Computed values

Calculations on a (110)-oriented C11b WSi2 surface with PET-MAD yield a MLIP molecular adsorption energy of CO (MLIP-relaxed structures) of -2.50 eV.